Simulation summary

monoclinic Sr2YBiO2Te3 [Cm] by HSE06 -> formation energy -1.9 eV/atom